1. Ni(001) deposited on Ta-terminated Ta2N(10−11): r²SCAN+rVV10 separation between the metal and substrate slabs 1.48 Å
2. W(110) on LaScO3(100) (orthorhombic perovskite structure): r²SCAN+rVV10 separation between the metal and substrate slabs 1.61 Å
3. Fe(110) deposited on LaAlO3(10−10): r²SCAN+rVV10 separation between the metal and substrate slabs 1.32 Å
4. La(111) deposited on polar orthorhombic hafnia-structured HfO2(110): r²SCAN+rVV10 separation between the metal and substrate slabs 2.17 Å
5. Ir(001) deposited on MgF2(100): r²SCAN+rVV10 separation between the metal and substrate slabs 2.24 Å
6. Cr(110) deposited on YTaO4(−111): r²SCAN+rVV10 separation between the metal and substrate slabs 1.30 Å
7. Na(110) deposited on BaF2(111): r²SCAN+rVV10 separation between the metal and substrate slabs 2.47 Å
8. Al(001) deposited on SnO2(110): r²SCAN+rVV10 separation between the metal and substrate slabs 1.42 Å
9. Ti(0001) deposited on LiF(001): r²SCAN+rVV10 separation between the metal and substrate slabs 2.44 Å
10. Ta(110) on Ti-ended TiB2(0001) (aluminium diboride structure): r²SCAN+rVV10 separation between the metal and substrate slabs 2.46 Å
11. La(111) deposited on YF3(001): r²SCAN+rVV10 separation between the metal and substrate slabs 1.99 Å
12. Ta(110) on AlF3(01−12) (rhombohedral trifluoride structure): r²SCAN+rVV10 separation between the metal and substrate slabs 1.62 Å
13. Al(111) on K-ended KMgF3(001) (cubic perovskite structure): r²SCAN+rVV10 (remark: the interface didn't stay intact) separation between the metal and substrate slabs 2.60 Å
14. Zn(0001) deposited on Nb2O5(100): r²SCAN+rVV10 separation between the metal and substrate slabs 2.33 Å
15. Cr(110) deposited on baddeleyite-structured HfO2(−111): r²SCAN+rVV10 separation between the metal and substrate slabs 1.36 Å
16. Ga(010) on Ta2C(01−11) (anti-CdI2 structure): r²SCAN+rVV10 separation between the metal and substrate slabs 1.95 Å
17. Pt(111) deposited on YOF(0001): r²SCAN+rVV10 separation between the metal and substrate slabs 2.56 Å
18. Ga(010) deposited on BaO-terminated BaZrO3(001): r²SCAN+rVV10 separation between the metal and substrate slabs 2.34 Å
19. TiAl(101) on TaN-ended Ta2N(11−21) (ε-Fe2N structure): r²SCAN+rVV10 separation between the metal and substrate slabs 2.22 Å
20. Ni(111) on BeO(10−10) (wurtzite structure): r²SCAN+rVV10 separation between the metal and substrate slabs 2.14 Å
21. Ir(001) deposited on MgCO3(10−14): r²SCAN+rVV10 separation between the metal and substrate slabs 2.05 Å
22. TiN(001) on OsO2(110) (rutile structure): r²SCAN+rVV10 separation between the metal and substrate slabs 1.58 Å
23. Ta(110) deposited on ScN(001): r²SCAN+rVV10 separation between the metal and substrate slabs 1.56 Å
24. CuAu(101) deposited on Li3PO4(110): r²SCAN+rVV10 separation between the metal and substrate slabs 2.30 Å
25. V(110) deposited on Ta2O5(111): r²SCAN+rVV10 separation between the metal and substrate slabs 1.08 Å
26. Hf(0001) deposited on GaPO4(01−12): r²SCAN+rVV10 separation between the metal and substrate slabs 1.18 Å
27. Pt(001) deposited on InTaO4(−111): r²SCAN+rVV10 separation between the metal and substrate slabs 1.56 Å
28. CuZn(110) on Y2SiO5(−111) (X2 oxyorthosilicate structure): r²SCAN+rVV10 separation between the metal and substrate slabs 2.04 Å
29. Ir(111) deposited on baddeleyite-structured ZrO2(−111): r²SCAN+rVV10 separation between the metal and substrate slabs 1.91 Å
30. RuAl(110) deposited on BaSO4(001): r²SCAN+rVV10 separation between the metal and substrate slabs 2.18 Å
31. Tl(0001) deposited on MgSiN2(100): r²SCAN+rVV10 separation between the metal and substrate slabs 2.45 Å
32. Ag(111) on SrO(110) (rock salt structure): r²SCAN+rVV10 separation between the metal and substrate slabs 2.60 Å